Computed values

## V_Si near the nitrided SiO2/4H-SiC interface on the polar faces, 0.6 Å into the 4H-SiC from interface 1, the Si face, (0001), of 4H-SiC against nitrided SiO2, at a site bonded to 3 C + 1 N
HSE06 results
remark: one site in one model; shallow levels aren't counted; the defect moves or rebonds away from this site
stable charge with the Fermi level at the VBM of 4H-SiC: 2 e
stable charge with the Fermi level at the CBM of 4H-SiC: -3 e